[r2SCAN+rVV10] C16H22Br6F2N2Sn [P-1]: closest N–H contact distance = 1.03 Å, closest H–C contact distance = 1.08 Å, closest C–F contact distance = 1.35 Å, C–C nearest-neighbor distance = 1.38 Å, closest H–Br contact distance = 2.47 Å, closest Sn–Br contact distance = 2.61 Å